Simulation summary

reaction 1/2 [RhCl(CO)2]2(g) + 1/3 H2(g) → Rh(s) + 2 CO(g) + 2/3 HCl(g) + 1/3 Cl(g)
functional: rev-vdW-DF2
remark: this method missed its lab check, putting depositions too far uphill
electronic reaction energy: 2.35 eV
reaction free energy with each gas at 1 bar (200 °C): 0.82 eV
reaction free energy with each gas at 1 bar (300 °C): 0.52 eV
reaction free energy with each gas at 1 bar (400 °C): 0.23 eV

gas-phase dissociation Rh(thd)(CO) → Rh(thd) + CO, thd: 2,2,6,6-tetramethyl-3,5-heptanedionato
functional: r2SCAN-D4//ωB97X-D3(BJ)
remark: not checked against measurements; a ground state's spin is unsure
bond dissociation energy at 0 K: 2.72 eV

pristine (0001) facet of Co, ordered monolayer of the thiol C12H23F3S (R-SH → RS* + ½ H2, R = 12,12,12-trifluorododecyl)
functional: BEEF-vdW on rev-vdW-DF2 geometries
remark: this kind of calculation missed its lab check
packing density with the lowest energy per molecule (out of 3.17, 3.81 and 4.76): 3.17 molecules/nm²

an extra La atom in amorphous TiN, relaxed from the largest voids, mean over sites
functional: PBEsol on r2SCAN geometries
remark: not checked against measurements; a learned potential made the glass; the glass settled further at some sites
solution energy (against bulk La): -0.86 eV

amorphous HfO2 surface bearing 6.7 OH groups per nm², tetrakis(dimethylamido)hafnium adsorbed on a full inhibitor layer of (diethylamino)trimethylsilane (bound by SiMe3(NEt2) + H* → SiC3H9* + C4H11N; 2.5 per nm²), less one molecule per cell,, 1.19 nm² cell
functional: transition-state theory on optB88-vdW//r2SCAN+rVV10
remark: not checked against measurements; one patch of a glass that a learned potential made; with estimated vibrations
Arrhenius activation energy of molecular desorption (250 °C): 1.22 eV
log10 of the rate constant of molecular desorption in s⁻¹ (150 °C): 4.6
log10 of the rate constant of molecular desorption in s⁻¹ (250 °C): 7.4
log10 of the rate constant of molecular desorption in s⁻¹ (350 °C): 9.2

amorphous InGaZnO4, Zn atom (bonded to 5 O; 3.78 Å from the defect) at an O vacancy (charge +2; the missing O was bonded to 3 In and 1 Ga; nearest metals Ga at 2.2 Å, In at 2.2 Å, In at 2.3 Å, In at 2.6 Å and Ga at 3.4 Å)
functional: r²SCAN
remark: such values missed their lab check; a learned potential made the glass
quadrupole coupling C_Q of ⁶⁷Zn: -11.9 MHz
field-gradient asymmetry η: 0.73

AlN(10-10) with NH2 and H coadsorbed one per site on all first-layer Al and N atoms respectively, band of the antisymmetric Si-C stretch of CH3 bonded to Si (mixed with the rock of CH3 bonded to Si; one mode per cell) at the reacting site after the step N-H* + SiMe3(NMe2) → N-SiMe3* + HNMe2, 0.9 nm² cell
functional: rev-vdW-DF2
remark: the product may have lower forms
harmonic wavenumber: 672 cm-1

amorphous In-Ga-Zn oxide (In:Ga:Zn = 5:1:3), O atom (bonded to 3 In and 1 Zn; 2.96 Å from the defect) (the higher in coupling of 2 such) at an O vacancy holding one H (charge -1; as H on metal; the missing O was bonded to 1 Ga and 2 Zn; nearest metals In at 1.6 Å, In at 1.8 Å, Zn at 1.9 Å, Zn at 3.5 Å and In at 3.6 Å)
functional: LAK on r2SCAN geometries
remark: such values missed their lab check; a learned potential made the glass; it may ionize in a larger cell; metals trap two of the electrons, and in HSE06 such forms are almost never as stable as charge +1
quadrupole coupling C_Q of ¹⁷O: 2.54 MHz

a-Si3N4 with an areal density of 4.3 per nm² for NH2 and 4.3 per nm² for NH, reaction [C5H9O2]* + HfCl4 → Cl* + [C5H9O2]HfCl3 at a full inhibitor layer of pivalic acid (bound by tBuCOOH + NH2* → C5H9O2* + NH3; 3.4 per nm²), 1.16 nm² cell, gas at 10 Pa
functional: transition-state theory on r2SCAN+rVV10
remark: not checked against measurements; from a constrained structure, not a true saddle; its edge-sharing tetrahedra may be unusually reactive; one patch of a glass that a learned potential made; the final products' energy is unknown; the slab has a lower form; with estimated vibrations
log10 of the net rate per site in s⁻¹, ignoring competing reactions (150 °C): -42.2
log10 of the net rate per site in s⁻¹, ignoring competing reactions (250 °C): -34.5
log10 of the net rate per site in s⁻¹, ignoring competing reactions (350 °C): -29.2

uncovered, distorted (100) face of TaN in its cubic phase, surface Ta atom (bonded to 5 N, and to O of the adsorbate; level with the adsorbate-free surface's top heavy atom; one of 2 alike) beside reacted O2 (split into 2 × O (on Ta)), coverage 0.65 per nm²
functional: r2SCAN ΔSCF on r2SCAN+rVV10 geometries
remark: its lab check passed, but had no case like this; the thin slab distorts; the surface is metastable, as it has a lower form; the slab is probably too thin, so it may be 0.4 eV off; its calibration, in a metal, may not carry over; other products may be lower
core-level Ta 4f7/2 binding energy (from the Fermi level, calibrated to one measured line): 24.54 eV

low-density amorphous form of SiO2, one Cl2 molecule, at one cell's bottleneck, in a ring of 8 Si and 8 O atoms, centred 2.86 Å from the nearest atom of the undisturbed glass, closest contact Cl to O 2.93 Å
functional: rev-vdW-DF2 on r2SCAN+rVV10 geometries
remark: not checked against measurements; the glass is a bond-switching model
barrier to permeation (highest point of the easiest path through the glass, relative to the free gas): -0.08 eV
barrier to diffusion (highest point of the easiest path through the glass, relative to the lowest site): 0.41 eV

cubic Cu2O (cuprous oxide) (Pn-3m, No. 224), Mo-on-Cu substitution
functional: r2SCAN with HSE06 band edges
remark: such peaks were too low in GaN
emission peak if radiative (hole capture at charge 0): 0.76 eV